Simulation summary

| Crystal | Symmetry | System | Functional | Remark | Substitution energy [eV] |
|---|---|---|---|---|---|
| CoSi2 | R-3m | Pt substituting for Co, under -1% of biaxial strain in the (111) plane, 1 in 8 | DFT (PBEsol) | - | 0.37 |
| Cu2SrAs2 | No. 139 | point defect Au_Cu, 1 of 10 replaced | MACE-MPA-0 (machine-learned potential) | - | 0.12 |
| GaLiSe2 | No. 115 | point defect Cd_Li, 1 of 8 replaced | MACE-MPA-0 (machine-learned potential) | - | 1.18 |
| HfTiN2 | P4/mmm | O substituting for N (next to 2 Hf and 4 Ti), 1 in 16 | SevenNet-0 (machine-learned potential) | - | -1.23 |
| MoNa2O4 | No. 141 | point defect Li_Na, 1 of 8 replaced | DFT (r2SCAN) | - | -0.05 |
| SnGe2SiO8 | No. 12 | point defect Ga_Sn, 1 of 4 replaced | DFT (r2SCAN) | - | 0.78 |
| chalcopyrite-type ZnGeP2 | - | point defect Sn_P, 1 of 16 replaced | DFT (PBEsol) | - | 1.54 |
| dolomite-type BaB2TiO6 | R-3 | Zr substituting for Ti, 1 in 4 | AM05 | doubtful: it includes the strain energy of another functional's geometry | -1.12 |
| ordered Si0.5Ge0.5 | No. 51 | point defect P_Si, 1 of 16 replaced | PET-OMat-S (machine-learned potential) | - | 0.15 |
| MgCl2 | No. 136 | point defect S_Cl, doped at 1 in 16, biaxially strained by -1% in the (001) plane | DFT (PBE) | - | 2.70 |
| GeSi2C2Sn | No. 8 | point defect Ga_Si, 1 of 10 replaced | DFT (PBEsol) | - | 0.57 |
| GaAl4As3Sb2 | Cm | Pb substituting for Al (next to 3 As and 1 Sb), 1 in 12 | MACE-MPA-0+D3(BJ) (machine-learned potential) | - | 1.35 |
| V2CN | No. 123 | point defect W_V (next to 4 C and 2 N), 1 of 16 replaced | SevenNet-0 (machine-learned potential) | - | 1.10 |
| cubic SrF2 | Fm-3m | Ba substituting for Sr, 1 in 8 | DFT (PBEsol) | - | 0.48 |
| MoNbTaP3 | No. 146 | point defect Te_P, 1 of 12 replaced | PET-OMat-S (machine-learned potential) | - | 2.55 |
| ReMoS3Te | No. 156 | point defect Sb_Te, 1 of 4 replaced | PET-MAD-S 1.6 (machine-learned potential) | doubtful: it includes the strain energy of another functional's geometry | -0.45 |
| tetragonal Mn2Sb | - | point defect Sn_Sb, 1 of 8 replaced | DFT (PBEsol) | not the ground state; doubtful: two programs disagree under PBEsol | 0.29 |
| YNi5 | P6/mmm | Sr substituting for Y, 1 in 6 | DFT (r2SCAN) | doubtful: it includes the strain energy of another functional's geometry | 2.00 |
| GeSb2STe3 | R3m | As substituting for Sb (next to 6 Te), 1 in 8 | SevenNet-0 (machine-learned potential) | doubtful: it includes the strain energy of another functional's geometry | 0.23 |
| WMo3Ge4Si4 | P4mm | Bi substituting for Si (next to 3 Ge, 3 Mo, 2 Si and 2 W), 1 in 8 | WC | doubtful: it includes the strain energy of another functional's geometry | 3.26 |
| chalcopyrite AlAgS2 | No. 122 | point defect Co_Ag, 1 of 8 replaced | DFT (PBE) | doubtful: it includes the strain energy of another functional's geometry | 1.17 |
| AlNb6SiC4 | No. 187 | point defect Pb_Al, 1 of 4 replaced | DFT (PBE) | - | 1.34 |
| hexagonal close-packed Li | - | point defect Cd_Li, 1 of 48 replaced | PET-MAD-S 1.6 (machine-learned potential) | - | -0.77 |
| ordered Ga0.5Al0.5P | No. 115 | point defect Mg_Ga, 1 of 8 replaced | DFT (PBE) | doubtful | 0.70 |
| MgHgSe2 | R3m | Te substituting for Se (next to 1 Hg and 3 Mg), 1 in 14 | SCAN | doubtful: it includes the strain energy of another functional's geometry | 0.70 |
| wurtzite AlAs | No. 186 | point defect Se_As, 1 of 18 replaced | r2SCAN+D3(BJ) | doubtful: it includes the strain energy of another functional's geometry | 0.73 |
| BiNa3O4 | No. 13 | point defect Zr_Bi, 1 of 4 replaced | DFT (r2SCAN) | - | -6.15 |
| Cu2SeBr | No. 160 | point defect Cl_Br, 1 of 7 replaced | DFT (PBEsol) | - | -0.12 |
| AuPd6Mg | No. 123 | point defect Ag_Pd (next to 4 Au and 8 Pd), 1 of 24 replaced | DFT (PBE) | doubtful: it includes the strain energy of another functional's geometry | 0.05 |
| ordered AlP0.75As0.25 | No. 160 | point defect S_As, 1 of 4 replaced | PBE+D3(BJ) | - | -0.33 |
| ZrSiC2 | No. 156 | point defect Ga_Si (site 2 of 2), 1 of 8 replaced | MACE-MPA-0 (machine-learned potential) | - | 0.91 |
| PtHf2S2Se4 | No. 156 | point defect Bi_Pt, 1 of 4 replaced | rev-vdW-DF2 | - | 1.15 |